Computed values

We ran PET-OMAD-S (machine-learned potential) on Ta3Mo (P4/mmm) (-1.5% biaxial strain in the (001) plane) and found that its lowest optical phonon at the zone centre (negative if imaginary) is 113.2 cm⁻¹.

When trigonal MoSnSi (P3212) (-3% biaxial strain in (0001), no Poisson relaxation) is calculated with MACE-MPA-0 (machine-learned potential), the lowest optical phonon at the zone centre (negative if imaginary) is 88.31 cm⁻¹.

We ran PET-OMat-S (machine-learned potential) on monoclinic RuCu3 (C2/m) and found that its lowest optical phonon at the zone centre (negative if imaginary) is 105.7 cm⁻¹.

When orthorhombic ordered BaZr0.5Ti0.5O3 (Amm2) (under biaxial strain of +2% in the (100) plane) is calculated with GGA-PBE, the lowest optical phonon at the zone centre (negative if imaginary) is 72.27 cm⁻¹.

We ran PET-OMAD-S (machine-learned potential) on rhombohedral MgGePSb (R3m) and found that its lowest optical phonon at the zone centre (negative if imaginary) is 50.23 cm⁻¹.

We ran DFT-LDA on orthorhombic ordered AlP0.25As0.75 (Amm2) and found that its lowest optical phonon at the zone centre (negative if imaginary) is 74.13 cm⁻¹.

When orthorhombic ordered Si0.5Ge0.5 (Pmma) (under biaxial strain of -1% in the (001) plane) is calculated with PET-OMat-S (machine-learned potential), the lowest optical phonon at the zone centre (negative if imaginary) is 98.48 cm⁻¹.

When trigonal Cs2NaBr3 (P-3m1) (same cell size and shape as Cs2NaCl3) is calculated with PET-MAD-S 1.6 (machine-learned potential), the lowest optical phonon at the zone centre (negative if imaginary) is 53.72 cm⁻¹.